Computed values

Formula & Space group & System & Functional & Remark & Formation energy [eV/atom] \\
\hline
LiNbO3-type GaFeO3 & R3c & - & SCAN & not the ground state; doubtful: it includes the strain energy of another functional's geometry & -1.84 \\
SnHfO₄ & P-4m2, no. 115 & - & DFT-PBEsol & - & -2.64 \\
Hf₂PbBaO₆ & Amm2, no. 38 & - & DFT-PBE & - & -3.01 \\
CdZn3O4 & P3m1 & - & DFT (LDA) & doubtful: it includes the strain energy of another functional's geometry & -1.54 \\
YLaO₃ & P3m1, no. 156 & - & MACE-MPA-0 (machine-learned potential) & - & -3.60 \\
ordered K₀.₇₅Li₀.₂₅Ge & Pnma, no. 62 & - & DFT-PBEsol & - & -0.25 \\
Pb₆Se₅Te & P3m1, no. 156 & - & DFT-PBE & - & -0.47 \\
Ge₂SbScTe₅ & P3m1, no. 156 & - & DFT (LDA) & - & -0.41 \\
TiSnSe4 & P-3m1 & - & DFT (LDA) & doubtful: it includes the strain energy of another functional's geometry & -0.69 \\
SnPb₂S₂Te & Immm, no. 71 & - & DFT-PBEsol & - & -0.42 \\
Sn₂CGe & P-4m2, no. 115 & - & PET-OMat-S (machine-learned potential) & - & 0.60 \\
Ga₂AlIn₃Sb₆ & P31m, no. 157 & - & SCAN & - & -0.14 \\
TiSiO₄ & Cmmm, no. 65 & - & MACE-MPA-0+D3(BJ) (machine-learned potential) & - & -3.03 \\
ordered Ga₀.₅Al₀.₅As & P3m1, no. 156 & P3m1-ordered, unlike-pair fraction 33% & DFT-PBEsol & - & -0.36 \\
ScVF6 & P-31m & - & DFT-r2SCAN & doubtful: it includes the strain energy of another functional's geometry & -3.48 \\
Na₃SI & Pm-3m, no. 221 & relaxed from Pm-3m & PBEsol+D3 & - & -1.36 \\
Ni₂Pt & P-3m1, no. 164 & - & DFT-PBEsol & - & 0.01 \\
Y₄As₂Te₃ & P-43m, no. 215 & - & revPBE & doubtful: it includes the strain energy of another functional's geometry & -0.89 \\
GaB₂N₂P & Cm, no. 8 & - & PW91 & doubtful: it includes the strain energy of another functional's geometry & -0.45 \\
SnTi₂O₆ & C222, no. 21 & - & SevenNet-l3i5 (machine-learned potential) & - & -2.45 \\
Pd2GeSi & P4/mmm & - & SevenNet-l3i5 (machine-learned potential) & doubtful: it relaxed to a cell whose proportions differ from the given one's by over 8% & -0.24 \\
Co₂PtSi₆ & Immm, no. 71 & - & DFT-r2SCAN & doubtful: it includes the strain energy of another functional's geometry & -0.44 \\
Au₄Ni₁₂PtY₆ & Im-3m, no. 229 & - & DFT-PBE & - & -0.49 \\
ordered AlSe₀.₅S₀.₅ & P-6m2, no. 187 & - & DFT (LDA) & doubtful: it includes the strain energy of another functional's geometry & -0.81 \\